Simulation summary

- unsupported (011) nanosheet comprising 8 cationic layers of orthorhombic Pca21-Hf0.5Zr0.5O2, polar axis c, Hf and Zr in alternate planes, with 2 × (OH⁻ added on the positive face and H⁺ added on the negative face) per 37 Å² cell: HSE06 on r2SCAN+rVV10 geometries (remark: this method missed its lab check; sensitive to the arrangement of H; the k-mesh can miss a band edge) bulk-referenced IP on the positive side of the polarization 6.75 eV, ionization energy from the bulk VBM at the negative polar surface 5.84 eV
- unsupported (010) nanosheet comprising 6 cationic layers of orthorhombic Pca21-HfO2, polar axis c, with 1 HF taken up on each face per 26 Å² cell: r2SCAN+rVV10 (remark: the same calculation in HSE06 missed its lab check; sensitive to the arrangement of H; the k-mesh can miss a band edge) ionization energy (IE) from the bulk VBM to the mean vacuum level of the two faces 8.29 eV
- free-standing (-111) slab of monoclinic (P21/c) ZrO2 with 6 cation layers, bare, doped with 2 N for O and 1 O vacancy per 44 Å² cell, dopants in the middle layers: r2SCAN+rVV10 (remark: not checked against measurements; the k-mesh can miss a band edge) ionization energy of the surface with the higher vacuum level 6.87 eV, ionization energy (IE) on the side with the lower vacuum energy 6.64 eV, EA (higher-vacuum-level surface) 3.74 eV, electron affinity Eea of the termination with the lower vacuum energy 3.50 eV, calculated electronic band gap (counting any surface states) 3.14 eV